Calculated properties

According to a tunnelling model on r²SCAN (VASP, relaxed), S for Ge in plane 3 (site 3, with 1 Ti, 1 Ge and 2 Si as neighbours) at a contact of amorphous Ti0.62(Si,Ge)0.38 on Si0.5Ge0.5, sample 3 has a log10 of the contact resistivity in Ω cm² of -9.35.

According to HSE, Ge hopping along O-Si⁴⁺-O at a Si(110)/SiO2 interface, model D (around 12: Si-O-Si 128° and 127°) has a formation energy relative to the atom in crystalline Si of 3.88 eV, an energy change in the hop of 0.951 eV and a migration barrier of 2.86 eV.

At the OrbMol (a learned potential, on PBE0 structures) level, the reaction in which SiCl2 inserts into the bond between H3Ge and chlorine shows a binding energy of the complex of 25.40 kJ/mol, an insertion barrier of 36.62 kJ/mol and a reaction energy of -168.45 kJ/mol.

At the r²SCAN level, Ga_Si at the a-Ti0.50Si0.50/Si contact (plane 2, site 1, 4 Si neighbours, sample 23) shows a volume added by the dopant of -0.157 Å³, an energy left once the dopant is taken out of 0.00012 eV and a volume change left once the dopant is taken out, in size of 0.032 Å³.

According to PET-MAD (a learned potential), oxygen on a monolayer of Pd on Rh(111) at -0.5% strain has a O adsorption energy at 1/4 ML of -1.82 eV, a O adsorption energy from 1/4 to 1/2 ML of -1.08 eV, a O adsorption energy from 1/2 to 1 ML of 0.364 eV and a upright O vibration at 1/4 ML of 481 cm⁻¹.

At the r²SCAN (VASP) level, a Σ27(115) Co GB with Si_Co at the small-volume site shows a segregation energy per defect of -0.225 eV and a boundary energy of 0.931 J/m².

According to r²SCAN (VASP, unrelaxed), arsenic replacing germanium at site 3 (surrounded by 2 Ti and 3 Ge) in atomic plane 1 of sample 1 of an amorphous Ti0.50Ge0.50 contact on germanium has a segregation energy from the bulk of -0.822 eV and a shift of the electron barrier of -0.208 eV.

At the PET-MAD (a learned potential, unrelaxed) level, Ga_Ge at the a-Ti0.50(Si,Ge)0.50/Si0.5Ge0.5 contact (plane 3, site 5, 2 Ge + 2 Si neighbours, wide sample 7) shows a segregation energy from the bulk of 0.0513 eV.

At the r²SCAN (VASP, relaxed) level, substitutional Se on Ge site 2, coordinated by 3 Ti, 2 Ge and 1 Si, in atomic layer 1 of the Si0.5Ge0.5/amorphous Ti0.50(Si,Ge)0.50 interface (sample 2) shows a segregation energy from the bulk of -2.50 eV, a shift of the electron barrier of 0.0276 eV and a volume added by the dopant of 3.62 Å³.

At the the mean of r²SCAN and BEEF-vdW level, oxygen on Mo(110), after 3 L of O2 at 350 K shows an adsorption energy of the last O atoms of -3.96 eV and a mean O adsorption energy of -4.19 eV.

According to HSE, As hopping along Si⁰-Si²⁺-O at a Si(001)/SiO2 interface, model A (entry 32: Si-Si 2.36 Å, Si-O-Si 142°) at -1.2% strain has a formation energy relative to the atom in crystalline Si of 2.67 eV, an energy change in the hop of 0.288 eV and a migration barrier of 0.664 eV.

At the r²SCAN (our DFT code, on a learned potential's structure) level, a Σ27(115) grain boundary in Cu with its roomy atom taken out and its tight atom taken out shows a specific resistance of 0.08522 fΩ m².

According to a tunnelling model on HSE06 + spin-orbit coupling, phosphorus replacing silicon at site 1 (surrounded by 1 Ti and 4 Si) in atomic plane 2 of sample 11 of an amorphous Ti0.50Si0.50 contact on silicon has a log10 of the contact resistivity in Ω cm² of -9.19.

According to PET-MAD (a learned potential), diffusion of beryllium via the O–Si⁴⁺–O pathway around site 1 at the -1.5%-strained SiO2/Si(111) interface (model E, ∠Si–O–Si = 121° and 128°) has a formation energy relative to the atom in crystalline Si of 1.54 eV and a migration barrier of 0.351 eV.

According to PET-MAD (a learned potential), O/Re(1 ML)/Rh/Au(111) has a O adsorption energy at 1/4 ML of -5.23 eV, a O adsorption energy from 1/4 to 1/2 ML of -4.98 eV, a O adsorption energy from 1/2 to 1 ML of -4.01 eV and a upright O vibration at 1/4 ML of 479 cm⁻¹.

At the PET-MAD (a learned potential) level, a Σ3(111) molybdenum grain boundary modeled in a 2-fold supercell with an interstitial sulfur impurity at site 1 shows a segregation energy per defect of -1.83 eV and an excess volume of 0.503 Å.

According to r²SCAN, the Cu Σ3(112) GB with two C interstitials (sites 1 and 2) has a segregation energy per defect of -0.197 eV, a boundary energy of 0.275 J/m² and an excess volume of 0.642 Å.

At the r²SCAN (our DFT code, on a learned potential's structure, coarse mesh) level, a Σ5(310) grain boundary in Mo with C in hole 1 shows a segregation energy per defect of -2.46 eV.

According to r²SCAN, a Σ5(310) grain boundary in Ir with B in hole 1 and C in hole 2 has a segregation energy per defect of -1.73 eV, a boundary energy of -0.669 J/m², an excess volume of 0.704 Å and a specific resistance of 0.8262 fΩ m².

At the PET-MAD (a learned potential) level, the O–Si⁴⁺–O hop of P around site 130 (∠Si–O–Si = 156° and 130°) in model A of a-SiO2 shows a formation energy relative to the atom in crystalline Si of 4.25 eV and an energy change in the hop of -0.999 eV.

According to PET-MAD (a learned potential), the S-doped Ru (11-22) grain boundary (dopant at interstitial position 2, large-volume Ru site vacant) has a segregation energy per defect of -1.33 eV, a boundary energy of 0.262 J/m² and an excess volume of 0.645 Å.

According to a tunnelling model on HSE06 + spin-orbit coupling, the B dopant occupying void site 1, surrounded by 1 Co and 3 Si atoms, in the film of amorphous-Co0.50Si0.50-on-Si contact sample 1 has a log10 of the contact resistivity in Ω cm² of -9.05.

According to PET-MAD (a learned potential), a Σ13(510) boundary in tungsten with phosphorus occupying interstice 1 and silicon replacing the host atom at the loose site has a segregation energy per defect of -1.81 eV and an excess volume of 1.15 Å.

At the PET-MAD (a learned potential) level, S hopping along O-Si⁴⁺-NH(for O) in amorphous SiO2, model E (around 72: Si-O-Si 129° and 133°) shows an energy change in the hop of -0.460 eV and a migration barrier of 1.36 eV.

According to r²SCAN (VASP, relaxed), the Ge diffusion step along Si(0)–Ge–CH2 (Ge and CH2 occupying the Si(+3) and O positions, respectively) at entry 7 (2.42 Å Si–Si bond, 128° Si–O–Si angle) of the +4.0%-strained model G Si(110)–SiO2 boundary has a formation energy relative to the atom in crystalline Si of 1.85 eV and an energy change in the hop of 0.0487 eV.

According to PET-MAD (a learned potential), a Σ9(221) grain boundary in Cu with substitutional S at the tight site in a 2-fold supercell has a segregation energy per defect of 0.149 eV, a boundary energy of 0.938 J/m² and an excess volume of 0.583 Å.

According to OrbMol (a learned potential, on PBE0 structures), the pathway for CH(SH) insertion into the H3Si-SiH3 bond has an insertion barrier of 12.04 kJ/mol, a reaction energy of -321.44 kJ/mol and a singlet-triplet gap of the attacker of 87.66 kJ/mol.

According to PET-MAD (a learned potential), the Si(110)/SiO2 interface (model A, +3.8% strain) with Pb hopping along the O–Si⁴⁺–O segment around site 12 (Si–O–Si bond angles: 131°, 129°) has a formation energy relative to the atom in crystalline Si of 2.34 eV and an energy change in the hop of 0.612 eV.

At the PET-MAD (a learned potential) level, O* on the Hf(0001)-supported Ti monolayer with +1.5% applied strain shows a O adsorption energy at 1/4 ML of -7.44 eV, a O adsorption energy from 1/4 to 1/2 ML of -7.21 eV, a O adsorption energy from 1/2 to 1 ML of -6.30 eV and a upright O vibration at 1/4 ML of 466 cm⁻¹.

According to the mean of r²SCAN and BEEF-vdW, O* on +3%-strained Tc_ML/Re/Tc(0001) has a O adsorption energy at 1/4 ML of -3.80 eV, a O adsorption energy from 1/4 to 1/2 ML of -3.53 eV, a O adsorption energy from 1/2 to 1 ML of -2.93 eV, a change in work function at 1/4 ML of 0.26 eV, a upright O vibration at 1/4 ML of 484 cm⁻¹ and an energy of swapping the top two layers under oxygen of 0.21 eV/atom.

At the r²SCAN (VASP) level, O/Rh(111) after exposure to 100 L of O2 at 250 K shows an adsorption energy of the last O atoms of -1.96 eV and a mean O adsorption energy of -2.01 eV.

At the r²SCAN (PySCF) level, the reaction in which SiF2 inserts into the bond between H3Ge and chlorine shows a binding energy of the complex of 19.52 kJ/mol, an insertion barrier of 29.29 kJ/mol and a reaction energy of -196.69 kJ/mol.